DFT results

Task: estimate the HSE03 result for the (100) surface of CdSnO$_3$ (cadmium metastannate) in #62 (11.2 Å film) (remark: doubtful: it includes the strain energy of another functional's geometry).
Answer: surface energy γ 1.2 J/m^2

Q: What does DFT-LDA give for the (11$\bar{2}$0) surface of VMgN$_2$ in #166 (5.8 Å film)?
A: The work function is 3.4 eV.

Task: estimate the TPSS result for a slab model of the (10$\bar{1}$0) surface of GaF$_3$ (gallium fluoride) (about 7 Å thick).
Answer: electron affinity χ 5.3 eV

Task: estimate the WC result for the (11-20) surface of Ca2NiCu in R3m (8.1 Å film).
Answer: work function 2.5 eV

Task: estimate the GGA-PBEsol result for BiNb$_5$ in #65.
Answer: average DOS within approximately ±0.2 eV of the Fermi level 0.853 states/eV per atom

Task: estimate the PET-OMat-S (machine-learned potential) result for neutral antisite phosphorus on the nickel sublattice (P$_\text{Ni}$) in NiCs$_2$P$_2$S$_6$ in #14 (44-atom cell, from the pure elements).
Answer: defect formation energy 1.0 eV

Task: estimate the r2SCAN meta-GGA result for InVTi in #107.
Answer: ρ 6.732 g/cm3, avg. NN distance r$_{NN}$ 2.753 Å, mean V–neighbor distance (4 nearest neighbors) 2.686 Å and mean Ti–neighbor distance (4 nearest neighbors) 2.686 Å

Task: estimate the r2SCAN meta-GGA result for an iron-on-cobalt substitution (Fe$_\text{Co}$) (14-fold site) in Al$_6$Co$_5$ in #12 (1 in 15).
Answer: substitution energy 0.7 eV

Q: What does GGA-PBEsol give for the (11$\bar{2}$0) surface of PtSrTeO$_6$ in #149 (5.2 Å film)?
A: The surface energy γ is 1.3 J/m^2.

Q: What does GGA-PBEsol give for the (100) surface of Ni$_2$Pt$_4$Fe$_3$ in #12 (7.8 Å film)?
A: The magnetic moment is 1.3 μB/atom.

Task: estimate the DFT-LDA result for the (100) surface of CoBaSi$_2$ in #59 (3.9 Å film).
Answer: theoretical energy band gap 0.0 eV

Q: What does r2SCAN meta-GGA give for the (11$\bar{2}$0) surface of AgPt$_2$B in #160 (7.6 Å film)?
A: The theoretical energy band gap is 0.0 eV.

Task: estimate the HSE06 hybrid DFT result for the (101) surface of Pb$_2$Lu in #139 (3.6 Å film).
Answer: average DOS within approximately ±0.2 eV of the Fermi level 0.486 states/eV per atom

Task: estimate the MACE-MPA-0 (machine-learned potential) result for a neutral interstitial hydrogen atom (H$_\text{i}$) in Al$_2$PAs in #1 (32-atom cell, from the pure elements).
Answer: defect formation energy 1.1 eV

Q: What does r2SCAN+D3(BJ) give for a zinc-on-gallium substitution (Zn$_\text{Ga}$) in AlGaTe$_2$ in #187 (1 in 8) (remark: doubtful: the moment doesn't fit the electron count, so bands are partly filled on this k-mesh)?
A: The net spin magnetization integrated over the cell is 0.556 μ_B and the highest spin moment of any atom is 0.028 μ_B.

Q: What does GGA-PBEsol give for a cobalt-on-silicon substitution (Co$_\text{Si}$) in Hf$_3$Si$_2$ in #127 (1 in 12)?
A: The average DOS within approximately ±0.4 eV of the Fermi level is 0.720 states/eV per atom.